First-principles data

scalar-relativistic r2SCAN predicts that an isolated neutral Cs–Hg atom pair (lowest-energy state found, ratio of the interatomic potential to the unscreened nuclear repulsion) (remark: not checked against measurements) has a screening function at an interatomic distance of 0.4 Å of 0.0582, a screening function at an interatomic distance of 0.45 Å of 0.0459, a screening function at an interatomic distance of 0.5 Å of 0.0371, a screening function at an interatomic distance of 0.6 Å of 0.0249, a screening function at an interatomic distance of 0.7 Å of 0.0169 and a screening function at an interatomic distance of 0.8 Å of 0.0118.

scalar-relativistic r2SCAN predicts that an isolated pair of neutral Ca and Zn atoms (lowest electronic state found, the interaction energy over the bare nuclei's repulsion) (remark: not checked against measurements) has a screening function at an interatomic distance of 3 Å of 3.69e-07 and a screening function at an interatomic distance of 3.25 Å of -3.93e-05.

scalar-relativistic r2SCAN gives an isolated neutral O–Na atom pair (lowest-energy state found, ratio of the interatomic potential to the unscreened nuclear repulsion) (remark: not checked against measurements) a screening function at an interatomic distance of 0.7 Å of 0.0420, a screening function at an interatomic distance of 0.8 Å of 0.0297, a screening function at an interatomic distance of 0.9 Å of 0.0219, a screening function at an interatomic distance of 1 Å of 0.0166, a screening function at an interatomic distance of 1.1 Å of 0.0122 and a screening function at an interatomic distance of 1.2 Å of 0.00786.

scalar-relativistic r2SCAN predicts that an isolated neutral Ag–Hg atom pair (lowest-energy state found, ratio of the interatomic potential to the unscreened nuclear repulsion) (remark: not checked against measurements) has a screening function at an interatomic distance of 0.4 Å of 0.0615, a screening function at an interatomic distance of 0.45 Å of 0.0482, a screening function at an interatomic distance of 0.5 Å of 0.0385, a screening function at an interatomic distance of 0.6 Å of 0.0257, a screening function at an interatomic distance of 0.7 Å of 0.0173 and a screening function at an interatomic distance of 0.8 Å of 0.0117.

scalar-relativistic r2SCAN predicts that an isolated neutral Mo–Bi atom pair (lowest-energy state found, ratio of the interatomic potential to the unscreened nuclear repulsion) (remark: not checked against measurements) has a screening function at an interatomic distance of 0.9 Å of 0.00853, a screening function at an interatomic distance of 1 Å of 0.00606 and a screening function at an interatomic distance of 1.1 Å of 0.00439.

scalar-relativistic r2SCAN predicts that an isolated neutral V–In atom pair (lowest-energy state found, ratio of the interatomic potential to the unscreened nuclear repulsion) (remark: not checked against measurements) has a screening function at an interatomic distance of 0.6 Å of 0.0383, a screening function at an interatomic distance of 0.7 Å of 0.0254, a screening function at an interatomic distance of 0.8 Å of 0.0175 and a screening function at an interatomic distance of 0.9 Å of 0.0125.

scalar-relativistic r2SCAN predicts that an isolated pair of neutral F and Lu atoms (lowest electronic state found, the interaction energy over the bare nuclei's repulsion) (remark: not checked against measurements) has a screening function at an interatomic distance of 0.5 Å of 0.0504, a screening function at an interatomic distance of 0.6 Å of 0.0328, a screening function at an interatomic distance of 0.7 Å of 0.0211, a screening function at an interatomic distance of 0.8 Å of 0.0136, a screening function at an interatomic distance of 0.9 Å of 0.00888 and a screening function at an interatomic distance of 1 Å of 0.00581.

scalar-relativistic r2SCAN gives an isolated neutral Zr–Cs atom pair (lowest-energy state found, ratio of the interatomic potential to the unscreened nuclear repulsion) (remark: not checked against measurements; r2SCAN's free Zr atom has a configuration that isn't the lowest in CCSD(T)) a screening function at an interatomic distance of 1.8 Å of 0.000817, a screening function at an interatomic distance of 2 Å of 0.000407, a screening function at an interatomic distance of 2.2 Å of 0.000185, a screening function at an interatomic distance of 2.4 Å of 7.11e-05, a screening function at an interatomic distance of 2.6 Å of 9.85e-06 and a screening function at an interatomic distance of 2.8 Å of -2.55e-05.

scalar-relativistic r2SCAN predicts that an isolated pair of neutral Mg and In atoms (lowest electronic state found, the interaction energy over the bare nuclei's repulsion) (remark: not checked against measurements) has a screening function at an interatomic distance of 1.1 Å of 0.00860, a screening function at an interatomic distance of 1.2 Å of 0.00616, a screening function at an interatomic distance of 1.3 Å of 0.00451, a screening function at an interatomic distance of 1.4 Å of 0.00335, a screening function at an interatomic distance of 1.5 Å of 0.00252 and a screening function at an interatomic distance of 1.6 Å of 0.00191.

scalar-relativistic r2SCAN predicts that an isolated neutral Cl–I atom pair (lowest-energy state found, ratio of the interatomic potential to the unscreened nuclear repulsion) (remark: not checked against measurements) has a screening function at an interatomic distance of 0.6 Å of 0.0444, a screening function at an interatomic distance of 0.7 Å of 0.0311, a screening function at an interatomic distance of 0.8 Å of 0.0224, a screening function at an interatomic distance of 0.9 Å of 0.0168, a screening function at an interatomic distance of 1 Å of 0.0126 and a screening function at an interatomic distance of 1.1 Å of 0.00948.

scalar-relativistic r2SCAN gives an isolated neutral Kr–Cs atom pair (lowest-energy state found, ratio of the interatomic potential to the unscreened nuclear repulsion) (remark: not checked against measurements) a screening function at an interatomic distance of 0.3 Å of 0.120, a screening function at an interatomic distance of 0.35 Å of 0.0958, a screening function at an interatomic distance of 0.4 Å of 0.0753, a screening function at an interatomic distance of 0.45 Å of 0.0602, a screening function at an interatomic distance of 0.5 Å of 0.0493 and a screening function at an interatomic distance of 0.6 Å of 0.0346.

scalar-relativistic r2SCAN gives an isolated neutral Li–Mn atom pair (lowest-energy state found, ratio of the interatomic potential to the unscreened nuclear repulsion) (remark: not checked against measurements) a screening function at an interatomic distance of 0.07 Å of 0.611, a screening function at an interatomic distance of 0.1 Å of 0.515, a screening function at an interatomic distance of 0.125 Å of 0.453, a screening function at an interatomic distance of 0.15 Å of 0.402, a screening function at an interatomic distance of 0.2 Å of 0.318 and a screening function at an interatomic distance of 0.25 Å of 0.249.

scalar-relativistic r2SCAN gives an isolated neutral Mn–Tl atom pair (lowest-energy state found, ratio of the interatomic potential to the unscreened nuclear repulsion) (remark: not checked against measurements; lacks spin-orbit coupling, which matters here) a screening function at an interatomic distance of 1.6 Å of 0.000855, a screening function at an interatomic distance of 1.8 Å of 0.000384, a screening function at an interatomic distance of 2 Å of 0.000149, a screening function at an interatomic distance of 2.2 Å of 3.57e-05, a screening function at an interatomic distance of 2.4 Å of -3.98e-05 and a screening function at an interatomic distance of 2.6 Å of -7.74e-05.

scalar-relativistic r2SCAN predicts that an isolated neutral Mg–Re atom pair (lowest-energy state found, ratio of the interatomic potential to the unscreened nuclear repulsion) (remark: not checked against measurements; lacks spin-orbit coupling, which matters here) has a screening function at an interatomic distance of 2.6 Å of -5.84e-05.

scalar-relativistic r2SCAN gives an isolated pair of neutral Cu and Sr atoms (lowest electronic state found, the interaction energy over the bare nuclei's repulsion) (remark: not checked against measurements) a screening function at an interatomic distance of 1.2 Å of 0.00345, a screening function at an interatomic distance of 1.3 Å of 0.00238, a screening function at an interatomic distance of 1.4 Å of 0.00163, a screening function at an interatomic distance of 1.5 Å of 0.00111, a screening function at an interatomic distance of 1.6 Å of 0.000752 and a screening function at an interatomic distance of 1.8 Å of 0.000297.

scalar-relativistic r2SCAN gives an isolated neutral He–B atom pair (lowest-energy state found, ratio of the interatomic potential to the unscreened nuclear repulsion) (remark: not checked against measurements) a screening function at an interatomic distance of 0.6 Å of 0.0981, a screening function at an interatomic distance of 0.7 Å of 0.0654, a screening function at an interatomic distance of 0.8 Å of 0.0452, a screening function at an interatomic distance of 0.9 Å of 0.0334, a screening function at an interatomic distance of 1 Å of 0.0263 and a screening function at an interatomic distance of 1.1 Å of 0.0211.